VTaO4 [Cmc21] was studied in MACE-MPA-0 (machine-learned potential), where its lowest ω_opt(Γ) (< 0 if imaginary) equals 33.77 cm-1.